Simulation summary

According to a collision-limit estimate on r2SCAN-D4//PBE0-D3(BJ), the gas-phase reaction GeMe3(acac) → GeMe2(acac) + Me (acac: acetylacetonato) (remark: not checked against measurements) has a log10 of the upper limit to the high-pressure-limit rate constant (s⁻¹) at 200 °C of -5.8, a log10 of the upper limit to the high-pressure-limit rate constant (s⁻¹) at 300 °C of -1.7 and a log10 of the upper limit to the high-pressure-limit rate constant (s⁻¹) at 400 °C of 1.2.
At the a collision-limit estimate on ωB97M(2)//PBE0-D3(BJ) level, the gas-phase reaction Mo(PhEt)(CO)3 → Mo(CO)3 + PhEt (PhEt: ethylbenzene) (remark: not checked against measurements) shows a log10 of the upper limit to the high-pressure-limit rate constant (s⁻¹) at 200 °C of -13.9, a log10 of the upper limit to the high-pressure-limit rate constant (s⁻¹) at 300 °C of -8.0 and a log10 of the upper limit to the high-pressure-limit rate constant (s⁻¹) at 400 °C of -3.9.
At the a collision-limit estimate on ωB97M(2)//PBE0-D3(BJ) level, the gas-phase reaction TiCl3(NEtMe) → TiCl3 + NEtMe (remark: not checked against measurements) shows a log10 of the upper limit to the high-pressure-limit rate constant (s⁻¹) at 200 °C of -15.6, a log10 of the upper limit to the high-pressure-limit rate constant (s⁻¹) at 300 °C of -9.5 and a log10 of the upper limit to the high-pressure-limit rate constant (s⁻¹) at 400 °C of -5.3.
According to a collision-limit estimate on r2SCAN-D4//PBE0-D3(BJ), the gas-phase reaction Cr(CO)5(py) → Cr(CO)5 + pyridine (py: pyridine) (remark: not checked against measurements) has a log10 of the upper limit to the high-pressure-limit rate constant (s⁻¹) at 200 °C of 3.1, a log10 of the upper limit to the high-pressure-limit rate constant (s⁻¹) at 300 °C of 5.9 and a log10 of the upper limit to the high-pressure-limit rate constant (s⁻¹) at 400 °C of 7.9.
According to a collision-limit estimate on ωB97M-V//PBE0-D3(BJ), the gas-phase reaction GeCl(OH)3 → Ge(OH)3 + Cl (remark: not checked against measurements) has a log10 of the upper limit to the high-pressure-limit rate constant (s⁻¹) at 200 °C of -27.0, a log10 of the upper limit to the high-pressure-limit rate constant (s⁻¹) at 300 °C of -19.3 and a log10 of the upper limit to the high-pressure-limit rate constant (s⁻¹) at 400 °C of -13.9.
At the a collision-limit estimate on PBE0-D3(BJ) level, the gas-phase reaction ZrCl3(NHMe) → ZrCl3 + NHMe (remark: not checked against measurements) shows a log10 of the upper limit to the high-pressure-limit rate constant (s⁻¹) at 200 °C of -23.7, a log10 of the upper limit to the high-pressure-limit rate constant (s⁻¹) at 300 °C of -16.3 and a log10 of the upper limit to the high-pressure-limit rate constant (s⁻¹) at 400 °C of -11.2.
At the a collision-limit estimate on ωB97M(2)//PBE0-D3(BJ) level, the gas-phase reaction TeEtCl → TeCl + Et (remark: not checked against measurements; spin-orbit coupling is treated only roughly) shows a log10 of the upper limit to the high-pressure-limit rate constant (s⁻¹) at 200 °C of -6.1, a log10 of the upper limit to the high-pressure-limit rate constant (s⁻¹) at 300 °C of -1.8 and a log10 of the upper limit to the high-pressure-limit rate constant (s⁻¹) at 400 °C of 1.2.
According to a collision-limit estimate on ωB97M(2)//PBE0-D3(BJ), the gas-phase reaction TiCp2Cl2 → TiCp2Cl + Cl (remark: not checked against measurements) has a log10 of the upper limit to the high-pressure-limit rate constant (s⁻¹) at 200 °C of -18.1, a log10 of the upper limit to the high-pressure-limit rate constant (s⁻¹) at 300 °C of -11.9 and a log10 of the upper limit to the high-pressure-limit rate constant (s⁻¹) at 400 °C of -7.6.
According to a collision-limit estimate on CCSD(T)//PBE0-D3(BJ), the gas-phase reaction GeMe3(CH2Ph) → GeMe3 + CH2Ph (remark: not checked against measurements) has a log10 of the upper limit to the high-pressure-limit rate constant (s⁻¹) at 200 °C of -13.0, a log10 of the upper limit to the high-pressure-limit rate constant (s⁻¹) at 300 °C of -7.3 and a log10 of the upper limit to the high-pressure-limit rate constant (s⁻¹) at 400 °C of -3.3.
At the a collision-limit estimate on ωB97M(2)//PBE0-D3(BJ) level, the gas-phase reaction SiH2(OH2) → SiH2 + H2O (remark: not checked against measurements) shows a log10 of the upper limit to the high-pressure-limit rate constant (s⁻¹) at 200 °C of 9.7, a log10 of the upper limit to the high-pressure-limit rate constant (s⁻¹) at 300 °C of 10.8 and a log10 of the upper limit to the high-pressure-limit rate constant (s⁻¹) at 400 °C of 11.5.
At the a collision-limit estimate on ωB97M(2)//PBE0-D3(BJ) level, the gas-phase reaction PbCl4 → PbCl3 + Cl (remark: not checked against measurements) shows a log10 of the upper limit to the high-pressure-limit rate constant (s⁻¹) at 200 °C of -10.6, a log10 of the upper limit to the high-pressure-limit rate constant (s⁻¹) at 300 °C of -5.7 and a log10 of the upper limit to the high-pressure-limit rate constant (s⁻¹) at 400 °C of -2.2.
According to a collision-limit estimate on r2SCAN-D4//PBE0-D3(BJ), the gas-phase reaction W(CO)5(NMe3) → W(CO)5 + NMe3 (remark: not checked against measurements) has a log10 of the upper limit to the high-pressure-limit rate constant (s⁻¹) at 200 °C of 3.5, a log10 of the upper limit to the high-pressure-limit rate constant (s⁻¹) at 300 °C of 6.3 and a log10 of the upper limit to the high-pressure-limit rate constant (s⁻¹) at 400 °C of 8.3.
According to a collision-limit estimate on CCSD(T)//PBE0-D3(BJ), the gas-phase reaction TaCl5(NHMe2) → TaCl5 + HNMe2 (remark: not checked against measurements) has a log10 of the upper limit to the high-pressure-limit rate constant (s⁻¹) at 200 °C of 4.2, a log10 of the upper limit to the high-pressure-limit rate constant (s⁻¹) at 300 °C of 6.7 and a log10 of the upper limit to the high-pressure-limit rate constant (s⁻¹) at 400 °C of 8.4.
At the a collision-limit estimate on r2SCAN-D4//PBE0-D3(BJ) level, the gas-phase reaction InF3(NMe3) → InF3 + NMe3 (remark: not checked against measurements) shows a log10 of the upper limit to the high-pressure-limit rate constant (s⁻¹) at 200 °C of 0.2, a log10 of the upper limit to the high-pressure-limit rate constant (s⁻¹) at 300 °C of 3.4 and a log10 of the upper limit to the high-pressure-limit rate constant (s⁻¹) at 400 °C of 5.6.
According to a collision-limit estimate on CCSD(T)//PBE0-D3(BJ), the gas-phase reaction Te(vinyl)Cl → TeCl + vinyl (remark: not checked against measurements; spin-orbit coupling is treated only roughly) has a log10 of the upper limit to the high-pressure-limit rate constant (s⁻¹) at 200 °C of -10.3, a log10 of the upper limit to the high-pressure-limit rate constant (s⁻¹) at 300 °C of -5.3 and a log10 of the upper limit to the high-pressure-limit rate constant (s⁻¹) at 400 °C of -1.9.
At the a collision-limit estimate on PBE0-D3(BJ) level, the gas-phase reaction Ge(SiMe3)Cl3 → GeCl3 + SiMe3 (remark: not checked against measurements) shows a log10 of the upper limit to the high-pressure-limit rate constant (s⁻¹) at 200 °C of -15.8, a log10 of the upper limit to the high-pressure-limit rate constant (s⁻¹) at 300 °C of -9.6 and a log10 of the upper limit to the high-pressure-limit rate constant (s⁻¹) at 400 °C of -5.3.